Calculated properties

1. Pa2Tl3LiSe6 (C2/m): r²SCAN+rVV10 mean atomic volume 28.9 Å³/atom
2. SnSc3Li3Ge2 (P-62m): DFT (r2SCAN) interband contribution to ε_2 at 0.5 eV 15, interband contribution to ε_2 at 0.75 eV 12, interband contribution to ε_2 at 1 eV 16, interband contribution to ε_2 at 1.25 eV 19, interband contribution to ε_2 at 1.5 eV 22, interband contribution to ε_2 at 2 eV 20
3. Sc3ZnO (C2/m): DFT (r2SCAN) stiffness coefficient c11 151 GPa, stiffness coefficient c12 42.0 GPa, stiffness coefficient c13 51.8 GPa, stiffness coefficient c22 137 GPa, stiffness coefficient c23 62.3 GPa, stiffness coefficient c33 149 GPa
4. Ru5FeTa2B2 (P4/mbm): r²SCAN with spin–orbit coupling magnetocrystalline anisotropy constant -0.92 MJ/m³, MCA energy -0.73 meV per magnetic atom
5. FrFeSe2O8 (R-3): r²SCAN+U DOS effective mass m_d* of the conduction band 14 m0, effective density of states for electrons at T = 300 K 1.4e+21 cm⁻³, energy offset of the next same-spin conduction band 0.00 eV, hole eff. mass 13 m0, density-of-states mass m_d* for holes 13 m0, effective density of states at the valence band edge at 300 K 1.2e+21 cm⁻³
6. Y2Si (C2/m): DFT (r2SCAN) rigidity modulus 41.2 GPa, E 101 GPa, Poisson's ratio σ 0.23, ρ 4.42 g/cm^3, B 61.4 GPa, elastic anisotropy (universal index) 0.37
7. Eu2RhPdGa4 (Amm2): DFT (r2SCAN) net spin moment 1.75 μ_B/atom
8. RuTiY2Si2 (P-4m2): DFT (r2SCAN) Ru–Si nearest-neighbor distance 2.57 angstrom, Ti–Si nearest-neighbor distance 2.57 angstrom, Y–Si nearest-neighbor distance 2.94 angstrom
9. NaCuSO4F (C2/c): r²SCAN+U S–O nearest-neighbor distance 1.47 angstrom, Cu–F nearest-neighbor distance 1.89 angstrom, Na–F nearest-neighbor distance 2.19 angstrom
10. GaAg2YS4 (P1): DFT (r2SCAN) energy offset between the first and second valence bands 0.33 eV
11. PtRh2Fe (I-4m2): DFT (r2SCAN) Fe 3d electron count per atom (filled states) 6.4, mean energy of the filled iron 3d states measured from the Fermi level -3.58 eV, Rh 4d electron count per atom (filled states) 8.3, mean energy of the filled rhodium 4d states measured from the Fermi level -2.88 eV, Pt 5d electron count per atom (filled states) 8.9, mean energy of the filled platinum 5d states measured from the Fermi level -3.92 eV
12. IrRuBa2Si2 (P-4m2): r²SCAN+rVV10 (remark: metallic, and in good metals electrons carry most of the heat) bulk modulus divided by modulus of rigidity 1.52, longitudinal elastic wave velocity (v_l) 3.17 km/s, shear wave velocity 1.87 km/s, average sound velocity 2.07 km/s, Debye temp. 204 K, theoretical minimum κ_L 0.42 W m-1 K-1
13. Ir2AgO6 (P-31m): DFT (r2SCAN) free-carrier plasma frequency 2.24 eV, v_F,rms 2.29 ×10⁵ m/s, electrical resistivity times electron MFP 23.7 ×10⁻¹⁶ Ω m², lowest plasma frequency ω_p 2.05 eV, highest plasma frequency ω_p in any direction 2.33 eV, ρ × λ (best axis) 22.6 ×10⁻¹⁶ Ω m²
14. Sc8Te4Se3S (R-3m): DFT (r2SCAN) electric field gradient (EFG) V_zz at selenium nuclei -3.17 ×10²¹ V/m², EFG asymmetry parameter η at the Se site 0.55, electric field gradient (EFG) V_zz at sulfur nuclei -0.68 ×10²¹ V/m², EFG asymmetry parameter η at the S site 0.00, S quadrupolar coupling constant C_Q (absolute value) 1.15 MHz, frequency of the uppermost S NQR line 0.573 MHz
15. C16H28N10O10Zn (P-1): r²SCAN+rVV10 shifted to the HSE06 gap n(589 nm) at 21° from the a axis 1.59, 589 nm refractive index along an indicatrix axis inclined at 50° to b 1.70, 589 nm refractive index along an indicatrix axis inclined at 40° to b 1.74
16. Ta3MnFe2 (Cmmm): DFT (r2SCAN) computed band-gap energy (incl. SOC) 0.00 eV
17. GaCoZr (P-62m): DFT (r2SCAN) d ln μ/d ln V of the magnetic moment μ 2.99, B 143 GPa
18. ZrKCl14 (P1): r²SCAN+rVV10 electric field gradient (EFG) V_zz at potassium nuclei 0.56 ×10²¹ V/m², EFG asymmetry parameter η at the K site 0.14, K quadrupolar coupling constant C_Q (absolute value) 0.819 MHz, frequency of the uppermost K NQR line 0.411 MHz, electric field gradient (EFG) V_zz at zirconium nuclei 3.44 ×10²¹ V/m², EFG asymmetry parameter η at the Zr site 0.56
19. PbO2 (plumbic oxide) (P21/m): r²SCAN+rVV10 net spin moment 0.00 μ_B/atom
20. Ru2Y3Si3 (Cmcm): DFT (r2SCAN) mean atomic volume 19.3 Å³/atom
21. Y8SiTe4Se3 (R-3m): r²SCAN+rVV10 ρλ along the worst axis 44.2 ×10⁻¹⁶ Ω m²
22. U2PaRb2S6 (C2/m): r²SCAN+rVV10 DOS effective mass m_d* of the conduction band 0.91 m0, effective density of states for electrons at T = 300 K 2.2e+19 cm⁻³, energy offset of the next same-spin conduction band 0.17 eV, ΔE from CBM to opposite-spin CBM 0.47 eV, hole eff. mass 12 m0, density-of-states mass m_d* for holes 10 m0
23. MnSrKBr5 (C2/c): r²SCAN+U+rVV10 DOS effective mass m_d* of the conduction band 0.24 m0, effective density of states for electrons at T = 300 K 2.9e+18 cm⁻³, energy offset of the next same-spin conduction band 1.26 eV, ΔE from CBM to opposite-spin CBM 0.32 eV, hole eff. mass 3.0 m0, density-of-states mass m_d* for holes 1.9 m0
24. Fe3Ba4Se10 (P21/c): hybrid DFT (HSE06) computed band gap 1.39 eV
25. MgRu4Si3 (P4/mmm): DFT (r2SCAN) interband contribution to ε_2 at 3 eV 17, interband contribution to ε_2 at 5 eV 7.8
26. LaNiAl4 (Cmcm): DFT (r2SCAN) Ni–Al nearest-neighbor distance 2.30 angstrom, shortest Al–Al distance 2.60 angstrom, La–Al nearest-neighbor distance 3.11 angstrom
27. CaAs2 (Pnma): DFT (r2SCAN) volume-normalised absorption cross-section of a small spherical particle in water over 400–700 nm 7.5 μm²/μm³, volume-normalised absorption cross-section of a small spherical particle in water over 700–1350 nm 3.0 μm²/μm³
28. ScY2Te4 (C2/m): r²SCAN+rVV10 mean atomic volume 31.6 Å³/atom
29. Ca4Au (Fdd2): DFT (r2SCAN) volume-normalised absorption cross-section of a small spherical particle in water over 400–700 nm 76 μm²/μm³, volume-normalised absorption cross-section of a small spherical particle in water over 700–1350 nm 5.6 μm²/μm³
30. YFeO3 (YFO) (R-3c): r²SCAN+U shifted to the HSE06 gap photon energy at which the direct absorption coefficient reaches 1 μm⁻¹ 3.74 eV, computed absorption threshold measured from the band-gap energy 0.02 eV, photon energy at which the direct absorption coefficient reaches 10 μm⁻¹ 3.93 eV, linear absorption coefficient (direct transitions, 589 nm) 0.00 per μm, ideal solar cell efficiency for a 0.5 μm thick absorber with direct absorption only 0.4 %
31. PbCs2IBrCl2 (I4mm): r²SCAN shifted to the HSE06 gap with spin–orbit coupling ordinary index n_o at 589 nm (E ⊥ c) 2.06, refractive index for 589 nm light polarised parallel to the c-axis 2.08
32. La2NiSn3 (Pmm2): DFT (r2SCAN) Ni–Sn nearest-neighbor distance 2.48 angstrom, shortest Sn–Sn distance 2.83 angstrom, La–Ni nearest-neighbor distance 3.21 angstrom, La–Sn nearest-neighbor distance 3.28 angstrom